At the r2SCAN + spin-orbit coupling level, MgTlY (P-62m) (geometry optimized at the r²SCAN level) shows a ρ₀λ product along a (constant mean free path approximation) of 199 ×10⁻¹⁶ Ω m², a product of bulk resistivity and electron mean free path for current along c, with constant mean free path of 86.5 ×10⁻¹⁶ Ω m² and a ρ_0λ from the directionally averaged conductivity in the constant-mean-free-path approximation of 139 ×10⁻¹⁶ Ω m². At the transition-state theory on rev-vdW-DF2//r2SCAN+rVV10 level, the reaction Ru(EtCp)2 → Ru(EtCp)* + EtCp* (Ru(EtCp)2 = bis(ethylcyclopentadienyl)ruthenium) at a full inhibitor layer of acetic acid (bound by AcOH → C2H3O2* + ½ H2; 6.7 per nm²), less one molecule per cell, on bare (111) face of copper (in-plane cell area 1.48 nm², pressure of the gas 10 Pa) (remark: not checked against measurements; a product has no bond to the surface, and might desorb; an unconfirmed saddle; the inhibitors move aside, over an unknown barrier; the product can fall back, so it assumes a further step that takes 1 s; with estimated vibrations) shows a log10 of the site-normalized net reaction rate in s⁻¹ at 150 °C, with competing channels neglected of -37.2, a log10 of the site-normalized net reaction rate in s⁻¹ at 250 °C, with competing channels neglected of -31.6 and a log10 of the site-normalized net reaction rate in s⁻¹ at 350 °C, with competing channels neglected of -28.6. At the ωB97X-D3(BJ) level, gaseous GeF(dmamp)⁺ (doublet, cation of: (1-dimethylamino-2-methyl-2-propoxo)fluorogermanium) shows a Hirshfeld charge q(Ge) of 0.63 e, a Hirshfeld charge q(F) of -0.18 e, a Hirshfeld charge on the 1-dimethylamino-2-methyl-2-propoxo ligand of 0.55 e, a net Hirshfeld spin population at the Ge site of 0.62, a net Hirshfeld spin population at the F site of 0.10 and a Hirshfeld spin population on the 1-dimethylamino-2-methyl-2-propoxo ligand of 0.29. According to a collision-limit estimate on ωB97M(2)//PBE0-D3(BJ), the gas-phase reaction GaMe2(NH2) → GaMe2 + NH2 (remark: not checked against measurements) has a log10 of an upper bound on the high-pressure rate constant in s⁻¹ at 200 °C of -25.7, a log10 of an upper bound on the high-pressure rate constant in s⁻¹ at 300 °C of -18.1 and a log10 of an upper bound on the high-pressure rate constant in s⁻¹ at 400 °C of -12.7.